- SrCaGe in Pnma: r2SCAN+rVV10 electron effective mass for density of states calculations 0.40 mₑ, electron effective mass in the lightest direction 0.13 mₑ, effective electron mass m_n* in the direction of largest mass 0.82 mₑ, energy separation to the next conduction band at the CBM 0.79 eV, hole DOS mass 1.81 mₑ, hole effective mass in the lightest direction 0.37 mₑ
- 3R-ZrCl2: DFT-r2SCAN electron effective mass for density of states calculations 2.70 mₑ, electron effective mass in the lightest direction 0.81 mₑ, effective electron mass m_n* in the direction of largest mass 0.92 mₑ, energy separation to the next conduction band at the CBM 1.09 eV, hole DOS mass 3.33 mₑ, hole effective mass in the lightest direction 0.47 mₑ
- GaAlSe3 in Cc: r2SCAN+rVV10 electron effective mass for density of states calculations 0.59 mₑ, electron effective mass in the lightest direction 0.20 mₑ, effective electron mass m_n* in the direction of largest mass 0.53 mₑ, energy separation to the next conduction band at the CBM 0.68 eV, hole DOS mass 3.02 mₑ, hole effective mass in the lightest direction 0.46 mₑ
- CuGaCl4 in P-42c: DFT-r2SCAN electron effective mass for density of states calculations 0.52 mₑ, r2SCAN conduction-band effective mass in the lightest direction 0.54 mₑ, effective electron mass m_n* in the direction of largest mass 0.55 mₑ, energy separation to the next conduction band at the CBM 0.82 eV, hole DOS mass 12.82 mₑ, hole effective mass in the lightest direction 15.97 mₑ
- Ga3AsTe2Br2 in P3m1: r2SCAN+rVV10 electron effective mass for density of states calculations 0.29 mₑ, electron effective mass in the lightest direction 0.12 mₑ, energy separation to the next conduction band at the CBM 0.28 eV, hole DOS mass 1.46 mₑ, hole effective mass in the lightest direction 0.67 mₑ, energy separation between the highest and second-highest valence bands at the VBM k-point 0.00 eV
- Sr2Mn2OSe2F2 in I4/mmm: DFT-r2SCAN electron effective mass for density of states calculations 2.60 mₑ, electron effective mass in the lightest direction 0.85 mₑ, energy separation to the next conduction band at the CBM 0.02 eV, hole DOS mass 5.19 mₑ, hole effective mass in the lightest direction 1.27 mₑ, energy separation between the highest and second-highest valence bands at the VBM k-point 1.10 eV
- AgMnIO6 in P312: r2SCAN+U electron effective mass for density of states calculations 0.41 mₑ, minimum energy separation to the next conduction band for states near the CBM 1.56 eV, electron effective mass in the lightest direction 0.50 mₑ, effective electron mass m_n* in the direction of largest mass 1.28 mₑ, energy separation to the next conduction band at the CBM 1.68 eV, hole DOS mass 1.55 mₑ
- Sr2VN3 in C2/c: DFT-r2SCAN electron effective mass for density of states calculations 1.27 mₑ, electron effective mass in the lightest direction 0.40 mₑ, effective electron mass m_n* in the direction of largest mass 3.84 mₑ, energy separation to the next conduction band at the CBM 0.24 eV, hole DOS mass 2.70 mₑ, hole effective mass in the lightest direction 0.90 mₑ
- InSeCl in P3m1: r2SCAN+rVV10 electron effective mass for density of states calculations 0.24 mₑ, electron effective mass in the lightest direction 0.19 mₑ, effective electron mass m_n* in the direction of largest mass 0.39 mₑ, energy separation to the next conduction band at the CBM 3.56 eV, hole DOS mass 2.69 mₑ, hole effective mass in the lightest direction 1.49 mₑ
- Mn2ZnAs2 in P2/m: DFT-r2SCAN electron effective mass for density of states calculations 1.26 mₑ, electron effective mass in the lightest direction 0.25 mₑ, effective electron mass m_n* in the direction of largest mass 28.92 mₑ, energy separation to the next conduction band at the CBM 0.04 eV, hole DOS mass 1.12 mₑ, hole effective mass in the lightest direction 0.20 mₑ
- LiCrSnSe4 in P2/m: r2SCAN+rVV10 electron effective mass for density of states calculations 1.30 mₑ, electron effective mass in the lightest direction 0.34 mₑ, effective electron mass m_n* in the direction of largest mass 11.22 mₑ, energy separation to the next conduction band at the CBM 1.31 eV, hole DOS mass 1.89 mₑ, hole effective mass in the lightest direction 0.47 mₑ
- Ba2Mg(BO3)2 in R-3m: DFT-r2SCAN electron effective mass for density of states calculations 2.92 mₑ, electron effective mass in the lightest direction 0.63 mₑ, effective electron mass m_n* in the direction of largest mass 1.42 mₑ, energy separation to the next conduction band at the CBM 0.23 eV, hole DOS mass 1.88 mₑ, hole effective mass in the lightest direction 1.13 mₑ
- AgHgGaSe3 in C2221: r2SCAN+rVV10 electron effective mass for density of states calculations 0.13 mₑ, electron effective mass in the lightest direction 0.13 mₑ, effective electron mass m_n* in the direction of largest mass 0.16 mₑ, energy separation to the next conduction band at the CBM 1.05 eV, hole DOS mass 2.74 mₑ, hole effective mass in the lightest direction 0.98 mₑ
- Pb3O4 in Pbam: DFT-r2SCAN electron effective mass for density of states calculations 0.958 mₑ, electron effective mass in the lightest direction 0.559 mₑ, effective electron mass m_n* in the direction of largest mass 0.79 mₑ, energy separation to the next conduction band at the CBM 0.00 eV, hole DOS mass 0.584 mₑ, hole effective mass in the lightest direction 0.45 mₑ
- braggite (PdPt3S4): r2SCAN+rVV10 electron effective mass for density of states calculations 0.97 mₑ, electron effective mass in the lightest direction 0.57 mₑ, effective electron mass m_n* in the direction of largest mass 1.48 mₑ, energy separation to the next conduction band at the CBM 1.28 eV, hole DOS mass 4.24 mₑ, hole effective mass in the lightest direction 0.62 mₑ
- Hg2InSe3I in P21: r2SCAN+rVV10 electron effective mass for density of states calculations 0.13 mₑ, electron effective mass in the lightest direction 0.13 mₑ, effective electron mass m_n* in the direction of largest mass 0.16 mₑ, energy separation to the next conduction band at the CBM 1.77 eV, hole DOS mass 1.19 mₑ, hole effective mass in the lightest direction 0.62 mₑ
- Tl3VO4 in Imm2: r2SCAN+rVV10 electron effective mass for density of states calculations 1.85 mₑ, electron effective mass in the lightest direction 0.55 mₑ, effective electron mass m_n* in the direction of largest mass 4.83 mₑ, energy separation to the next conduction band at the CBM 0.86 eV, hole DOS mass 1.51 mₑ, hole effective mass in the lightest direction 0.54 mₑ
- Tl3BO3 in P63/m: DFT-r2SCAN electron effective mass for density of states calculations 0.39 mₑ, electron effective mass in the lightest direction 0.35 mₑ, effective electron mass m_n* in the direction of largest mass 0.49 mₑ, energy separation to the next conduction band at the CBM 0.26 eV, hole DOS mass 2.64 mₑ, hole effective mass in the lightest direction 1.20 mₑ
- CaSnN2 in P63/mmc: DFT-r2SCAN electron effective mass for density of states calculations 0.21 mₑ, electron effective mass in the lightest direction 0.21 mₑ, effective electron mass m_n* in the direction of largest mass 0.22 mₑ, energy separation to the next conduction band at the CBM 1.74 eV, hole DOS mass 1.71 mₑ, hole effective mass in the lightest direction 0.26 mₑ
- BiSBr in P3m1: r2SCAN+D4 electron effective mass for density of states calculations 0.76 mₑ, minimum energy separation to the next conduction band for states near the CBM 1.12 eV, electron effective mass in the lightest direction 0.39 mₑ, effective electron mass m_n* in the direction of largest mass 3.34 mₑ, energy separation to the next conduction band at the CBM 1.19 eV, hole DOS mass 6.05 mₑ
- Cs2TlBiI6 in R-3: r2SCAN+rVV10 electron effective mass for density of states calculations 0.94 mₑ, electron effective mass in the lightest direction 0.41 mₑ, effective electron mass m_n* in the direction of largest mass 0.46 mₑ, energy separation to the next conduction band at the CBM 0.00 eV, hole DOS mass 0.26 mₑ, hole effective mass in the lightest direction 0.25 mₑ
- vacancy-ordered double perovskite Cs2PdBr6: r2SCAN+rVV10 electron effective mass for density of states calculations 1.113 mₑ, electron effective mass in the lightest direction 0.562 mₑ, effective electron mass m_n* in the direction of largest mass 0.562 mₑ, energy separation to the next conduction band at the CBM 1.00 eV, hole DOS mass 6.18 mₑ, hole effective mass in the lightest direction 1.654 mₑ
- HgAs2O6 in P-31m: DFT-r2SCAN electron effective mass for density of states calculations 0.23 mₑ, electron effective mass in the lightest direction 0.23 mₑ, effective electron mass m_n* in the direction of largest mass 0.24 mₑ, energy separation to the next conduction band at the CBM 4.06 eV, hole DOS mass 6.98 mₑ, hole effective mass in the lightest direction 0.74 mₑ
- InGaS3 in Cmc21: r2SCAN+rVV10 electron effective mass for density of states calculations 0.25 mₑ, electron effective mass in the lightest direction 0.24 mₑ, effective electron mass m_n* in the direction of largest mass 0.28 mₑ, energy separation to the next conduction band at the CBM 0.61 eV, hole DOS mass 3.73 mₑ, hole effective mass in the lightest direction 0.58 mₑ
- Mg2AsI in R-3m: r2SCAN+rVV10 electron effective mass for density of states calculations 0.603 mₑ, electron effective mass in the lightest direction 0.26 mₑ, effective electron mass m_n* in the direction of largest mass 0.29 mₑ, energy separation to the next conduction band at the CBM 1.74 eV, hole DOS mass 2.099 mₑ, hole effective mass in the lightest direction 0.457 mₑ
- Cs2BiInBr6 in I4/m: r2SCAN+rVV10 electron effective mass for density of states calculations 0.46 mₑ, electron effective mass in the lightest direction 0.08 mₑ, effective electron mass m_n* in the direction of largest mass 1.22 mₑ, energy separation to the next conduction band at the CBM 0.24 eV, hole DOS mass 0.12 mₑ, hole effective mass in the lightest direction 0.10 mₑ
- Bi2HgS4 in Fd-3m: r2SCAN+D4 electron effective mass for density of states calculations 0.101 mₑ, electron effective mass in the lightest direction 0.108 mₑ, effective electron mass m_n* in the direction of largest mass 0.108 mₑ, energy separation to the next conduction band at the CBM 2.04 eV, hole DOS mass 6.164 mₑ, hole effective mass in the lightest direction 1.62 mₑ
- RhTeBr in C2/m: r2SCAN+rVV10 electron effective mass for density of states calculations 1.55 mₑ, electron effective mass in the lightest direction 0.34 mₑ, effective electron mass m_n* in the direction of largest mass 0.78 mₑ, energy separation to the next conduction band at the CBM 0.59 eV, hole DOS mass 2.15 mₑ, hole effective mass in the lightest direction 0.67 mₑ
- MnVTe2 in P-3m1: r2SCAN+rVV10 electron effective mass for density of states calculations 1.99 mₑ, electron effective mass in the lightest direction 0.92 mₑ, effective electron mass m_n* in the direction of largest mass 2.30 mₑ, energy separation to the next conduction band at the CBM 0.26 eV, hole DOS mass 0.77 mₑ, hole effective mass in the lightest direction 0.52 mₑ
- ThSe2Cl2 in C2/m: r2SCAN+rVV10 electron effective mass for density of states calculations 2.01 mₑ, electron effective mass in the lightest direction 0.17 mₑ, effective electron mass m_n* in the direction of largest mass 25.05 mₑ, energy separation to the next conduction band at the CBM 0.88 eV, hole DOS mass 5.07 mₑ, hole effective mass in the lightest direction 0.60 mₑ
- CuFe2GaTe4 in I-42m: r2SCAN+rVV10 electron effective mass for density of states calculations 0.78 mₑ, electron effective mass in the lightest direction 0.88 mₑ, effective electron mass m_n* in the direction of largest mass 0.98 mₑ, energy separation to the next conduction band at the CBM 1.34 eV, hole DOS mass 3.41 mₑ, hole effective mass in the lightest direction 0.82 mₑ
- Ga4P3SCl in Pmn21: r2SCAN+D4 electron effective mass for density of states calculations 2.76 mₑ, minimum energy separation to the next conduction band for states near the CBM 0.00 eV, electron effective mass in the lightest direction 0.47 mₑ, effective electron mass m_n* in the direction of largest mass 21.98 mₑ, energy separation to the next conduction band at the CBM 0.02 eV, hole DOS mass 0.68 mₑ